HfS₂ (space group P3̄m1, no. 164) (1T polytype, in tension along [0001], other stresses relaxed) was studied in r2SCAN+rVV10, where its d_min(Hf–S) at peak stress (neighbor pairs of the unstrained lattice) equals 2.54 Å and its length of the longest original Hf–S bond at the stress maximum equals 2.54 Å.